DFT results

ordered GeS₀.₅Se₀.₅ (P2₁/m), ultrathin sheet, 2 layers | r2SCAN (remark: doubtful) | hole effective mass (harmonic mean over directions): 0.306 m0
ordered GaTe₀.₅Se₀.₅ (P6̄m2), neutral Ga-on-Se antisite defect (Ga_{Se}), 32-atom cell | PBE+D3(BJ) | average outward movement of the atoms coordinating the defect site: -0.074 Å | maximum host-atom displacement Δr_max: 0.167 Å
HfPtS2Te2 (Pm) | PET-OMAD-S (machine-learned potential) (remark: doubtful: it includes the strain energy of another functional's geometry) | heat of formation: -0.7 eV atom⁻¹
ordered Ga₀.₄Al₀.₆As (R3m) | PET-MAD-S 1.6 (machine-learned potential) | heat of formation: -0.5 eV atom⁻¹
NbCo2SbS2 (Pmn21), neutral S vacancy (next to 3 Co and 1 Nb), 24-atom cell, from the pure elements | PBEsol | formation energy E_f: 2.7 eV
Zn₂Mg₂SSe₃ (P3m1) | r2SCAN | a-axis length: 4.054 Å | lattice parameter c: 13.26 Å
AuPtFe₆ (P4/mmm), neutral Au-on-Fe antisite defect (Au_{Fe}) (next to 8 Fe and 4 Pt), 32-atom cell | PBEsol | average outward movement of the atoms coordinating the defect site: 0.070 Å | maximum host-atom displacement Δr_max: 0.127 Å
Zn₂Cd₃MgS₆ (P3m1), neutral Mg-on-S antisite defect (Mg_{S}) (site 4 of 6), 36-atom cell, from the pure elements | PBE | formation energy E_f: 5.5 eV